{"compound": "F on freestanding ML-MoS2", "system": "coverage 0.72 per nm²", "method": "HSE06-D3//r²SCAN+rVV10", "remark": "not checked against measurements", "E_ads (negative for stable adsorption) [eV]": -1.13, "adsorption energy with respect to 1/2 F2(g) [eV]": -0.36}
{"compound": "SiH3F adsorbed on Ir(211)", "method": "optB88-vdW//rev-vdW-DF2", "remark": "the same calculation in rev-vdW-DF2 missed its lab check; some starts fell apart, so it may be short-lived", "adsorption energy (negative values indicate binding) [eV]": -0.39, "reaction energy to form it from the gases HF, SiH4 and H2 [eV]": -1.56}
{"compound": "HNMe2 adsorbed on bare GaAs(110)", "system": "coverage 0.74 per nm², intact", "method": "r²SCAN+rVV10", "remark": "this method missed its lab check", "E_ads (negative for stable adsorption) [eV]": -1.52}
{"compound": "SiCl4 adsorbed on Si(100)-(2×1), with one OH and one H on each dimer, and every OH on the same side of the row", "system": "coverage 0.85 per nm², intact", "method": "ωB97M-V//r²SCAN+rVV10", "remark": "not checked against measurements", "E_ads (negative for stable adsorption) [eV]": -0.42}